crystal; symmetry; case; method; remark; result
Hf2Si3C4Ge; R3m, no. 160; +3% biaxial strain in (0001), no Poisson relaxation; PBE; -; average DOS within approximately ±0.2 eV of the Fermi level 0.169 states/eV per atom
niobium mononitride (NbN); P6_3mc, no. 186; -; r2SCAN+rVV10; -; "average DOS within approximately ±0.2 eV of the Fermi level 0.255 states/eV per atom; mean Fermi velocity ⟨v_F⟩ 3.198 10⁵ m/s"
Nb4Te3; R-3m, no. 166; -; rVV10; -; average DOS within approximately ±0.2 eV of the Fermi level 1.157 states/eV per atom
RuSi2; Fm-3m, no. 225; in the unit cell of CoSi2; AM05; -; average DOS within approximately ±0.2 eV of the Fermi level 0.604 states/eV per atom
Hf2AgCd; P4mm; +3% biaxial strain in the (001) plane; PW91; doubtful; average DOS within approximately ±0.2 eV of the Fermi level 0.302 states/eV per atom
NiAs-type cobalt monoantimonide; -; -; AM05; -; "average DOS within approximately ±0.2 eV of the Fermi level 0.678 states/eV per atom; mean Fermi velocity ⟨v_F⟩ 4.882 10⁵ m/s"
HfZrN2; R-3m, no. 166; -2.25% isotropic strain within the (0001) plane; PW91; -; "average DOS within approximately ±0.2 eV of the Fermi level 0.298 states/eV per atom; mean Fermi velocity ⟨v_F⟩ 8.213 10⁵ m/s; strain energy per atom 18.38 meV per atom; avg. in-plane stress (+ = tension) -11.12 GPa"
MgAg; R-3m; -; LDA; -; "average DOS within approximately ±0.2 eV of the Fermi level 0.303 states/eV per atom; mean Fermi velocity ⟨v_F⟩ 11.64 10⁵ m/s"